DFT results

Crystal & Symmetry & Functional & Remark & ΔH$_{f}$ [eV per atom] \\
\hline
LiOsCl$_{6}$ & #2 & optPBE-vdW & doubtful: it includes the strain energy of another functional's geometry & -1.0 \\
GaP3 & R-3m & PET-MAD-S 1.6 (machine-learned potential) & - & -0.1 \\